Computed values

compound, space group, method, calculated lowest direct bandgap [eV]
Pb₃HgSe₂Te₂, R3m, rSCAN, 1.093